Computed values

PBEsol gives Sb incorporated on the Si sublattice in ordered Sn0.25Si0.25Ge0.5 (No. 38) (on 1 of 8 sublattice sites) (remark: doubtful) a ΔE_sub of 0.42 eV.

HSE06 gives CsCrSe2 (No. 166) a computed largest Eg near the Fermi energy of 1.694 eV, a computed energy of the lowest unoccupied state relative to the highest occupied state of 1.694 eV and a maximum local spin moment of 3.253 μ_B.

HSE06 gives a neutral La monovacancy in La2Pt4CuSi3 (No. 21) (pure-element reservoirs, 40-atom supercell) (remark: doubtful: it includes the strain energy of another functional's geometry) a ΔEf of 5.05 eV.

r²SCAN gives a neutral In-on-Al antisite in InGa3Al2P6 (C2) (36-atom cell, from the pure elements) a ΔEf of 0.91 eV.

HSE06 predicts that Rb incorporated on the Ba sublattice in BaSe2S (No. 113) (on 1 of 8 sublattice sites) has a computed largest Eg near the Fermi energy of 1.954 eV and a computed energy of the lowest unoccupied state relative to the highest occupied state of 0.000 eV.

mBEEF predicts that CrIr5 (No. 65) has a computed band gap of 0.00 eV.

HSE06 predicts that BaCuCrTe3(0 1 0) (No. 11) (slab thickness = 6.3 Å) (remark: doubtful: the k-points may have missed a band edge, or a crossing of bands) has a CBM depth below vacuum of 3.81 eV.

r²SCAN gives S incorporated on the Te sublattice (site 2 of 5) in TiPt4Se5Te5 (No. 156) (on 1 of 15 sublattice sites) (remark: doubtful: it includes the strain energy of another functional's geometry) a ΔE_sub of -0.11 eV.

optB86b-vdW gives Co substituting for Rh in Mg2RhAl3 (R-3m) (1 in 4) (remark: doubtful: it includes the strain energy of another functional's geometry) a ΔE_sub of 1.31 eV.

HISS+SOC gives the (110) surface of RuRhZnSn (F-43m) (8.7 Å film) (remark: doubtful) an average DOS within approximately ±0.2 eV of the Fermi level of 0.305 states/eV per atom.

LDA gives NiCu5(10-10) (No. 164) (slab thickness = 6.5 Å) (remark: doubtful: it includes the strain energy of another functional's geometry) a specific surface energy of 2.61 J/m².

HISS gives NiAgCu2 (No. 139) a computed band gap of 0.00 eV.

HSE06 predicts that Ba4AuGa (No. 123) has an average DOS within approximately ±0.4 eV of the Fermi level of 0.857 states/eV per atom.

PBEsol gives Ca2Cr3O8 (C2/m) a cell parameter a of 10.90 Å, a b-axis lattice constant of 5.901 Å, a lattice constant c of 4.943 Å, a ρ_calc of 4.055 g/cm3, an average nearest-neighbor distance of 1.936 Å and a cell angle beta (conventional cell) of 110.3 degrees.

PBEsol gives ordered Ga0.7Al0.3(1 0 0) (No. 12) (slab thickness = 14.8 Å) an average nearest-neighbor distance of 2.697 Å, a slab thickness between the outermost nuclei of 13.71 Å and a shortest nearest-neighbor distance of 2.635 Å.

r2SCAN+SOC predicts that ZrPd4Zn5(1 1 0) (No. 123) (slab thickness = 8.7 Å) has an average DOS within approximately ±0.2 eV of the Fermi level of 0.490 states/eV per atom.